DFT results

[r2SCAN meta-GGA] Pu₃Pa₂CeN₆ (space group #12): saturation magnetic polarisation Js = 0.96 T, spin polarization of the density of states at the Fermi level = -28 %